Simulation summary

With OFR2, we obtain for IrFeN4 [P21212, #18] (remark: doubtful: it includes the strain energy of another functional's geometry) an enthalpy of formation of 0.06 eV/atom.
Calculations on Al5InPAs5 [Pmm2, #25] with r²SCAN+rVV10 (remark: doubtful: it includes the strain energy of another functional's geometry) yield an enthalpy of formation of -0.57 eV/atom.
Calculations on Co2Sc4Li [R-3m, #166] with HSE06 (remark: doubtful: it relaxed to a cell whose proportions differ from the given one's by over 8%) yield an enthalpy of formation of 0.01 eV/atom.
With RPA@r²SCAN, we obtain for Zr6HfSc [P-6m2, #187] an enthalpy of formation of -0.01 eV/atom.
Calculations on Li3AgAl4O8 [R-3m] with HSE06 yield an enthalpy of formation of -2.44 eV/atom.
With HSE06, we obtain for Pt6PdFe2 [C2/m, #12] (remark: doubtful: it includes the strain energy of another functional's geometry) an enthalpy of formation of -0.36 eV/atom.
Calculations on HfTi2Si3 [P-1] with r2SCAN yield an enthalpy of formation of -0.80 eV/atom.
Calculations on U2NBiS2 [P-4m2] with PBEsol yield an enthalpy of formation of -0.57 eV/atom.
Calculations on AuKF4 [P4/mmm, #123] with LDA yield an enthalpy of formation of -1.74 eV/atom.
Calculations on Zr3S2Se2Te2 [P-3m1, #164] (P-3m1-type order, 17% pairs of dissimilar atoms) with rev-vdW-DF2 yield an enthalpy of formation of -1.32 eV/atom.
Calculations on Mn6CoFe5 [Immm, #71] with r2SCAN yield an enthalpy of formation of 0.14 eV/atom.
Calculations on PbPtO4 [I41md] with r2SCAN yield an enthalpy of formation of -0.79 eV/atom.
Calculations on Ge6S2SeTe3 [C2/m, #12] with PET-OMat-S (machine-learned potential) yield an enthalpy of formation of -0.11 eV/atom.
With r2SCAN, we obtain for IrPdSi2 [P4mm, #99] an enthalpy of formation of -0.50 eV/atom.
Calculations on VGaO4 [P1, #1] with PBEsol yield an enthalpy of formation of -2.15 eV/atom.
With HSE06+D3(BJ), we obtain for In3TeS2 [P-3m1, #164] (remark: doubtful: it includes the strain energy of another functional's geometry) an enthalpy of formation of -0.48 eV/atom.